Calculated properties

Formula & Space group & Theory & Transverse elastic wave velocity in the polycrystal [km/s] & Debye temperature from elastic constants [K] \\
\hline
Cd3HgSeS3 & Imm2 & MACE-MPA-0 (machine-learned potential) & 1.604 & 178.4 \\
MnN & I4/mmm & BEEF-vdW & 4.315 & 683.2 \\
C6N4 & P-43m & HSE06+D3(BJ) & 10.51 & 1850 \\
Ba6Au3Sb2As & C2/c & PET-OMat-S (machine-learned potential) & 1.474 & 149.8 \\